Calculated properties

La2OSeF2 (R-3m), free carriers (electrons) by r²SCAN+SOC -> peak thermoelectric power factor per relaxation time at 300 K 7.0 ×10¹⁰ W/(m K² s), peak thermoelectric power factor per relaxation time at 600 K 11 ×10¹⁰ W/(m K² s), peak thermoelectric power factor per relaxation time at 900 K 12 ×10¹⁰ W/(m K² s)